First-principles data

CuGe2SiAs4 (Fmm2); r²SCAN; nearest-neighbour Cu–As distance: 2.36 Å; nearest-neighbour Si–As distance: 2.37 Å; nearest-neighbour Ge–As distance: 2.48 Å